DFT results

Within HSE06, the point defect Te$_{\mathrm{O}}$ in monoclinic HfO$_{2}$ (charge -1, spin 1/2, on the O site with 3 Hf at a mean 2.08 Å, about C1 symmetry, nucleus: Hf with 7 O at 2.04 to 2.28 Å, 3.03 Å from the atom with the most spin) (remark: hardly checked against measurements for such a metal; the orbital term is left out, and may be large; the isotropic part lacks core polarization) is found to have an A$_{iso}$(¹⁷⁷Hf) of -21.6 MHz and a ¹⁷⁷Hf dipolar HFC A$_{dip}$ (A∥ = A$_{iso}$ + 2A_dip) of 5.97 MHz. Within r2SCAN+rVV10, the band of the O-H stretch of weakly hydrogen-bonded OH bonded to Si (one mode per cell) at the reacting site after the step O-SiMe3* + SiH2Cl2 → O-SiH2Cl* + SiMe3Cl (earlier: SiMe3(NMe2) binds at O-H and loses NMe2 as HNMe2) on (101) surface of α-cristobalite SiO$_{2}$ with 4.9 Q³ silanols/nm² (1.6 nm² per periodic cell) (remark: the product may have lower forms) is found to have a ⟨d⟩ of the stretching bonds of 0.965 Å, a Cartesian IFC between the bonded atoms in the bond direction of 47.9 eV/Å² and a H···Cl hydrogen-bond length of 2.54 Å.